Computed values

Cd₅TeSe₄ [#156] was studied in r²SCAN+rVV10, where its magnetic moment equals 0.00 μB/atom.
CdMnSnO4 [Imma] was studied in r²SCAN+U, where its magnetic moment equals 0.00 μB/atom.
Ga₂SrP₂ [#166] was studied in r²SCAN+rVV10, where its magnetic moment equals 0.00 μB/atom.
ThCrN₂ [#59] was studied in r2SCAN, where its magnetic moment equals 0.00 μB/atom.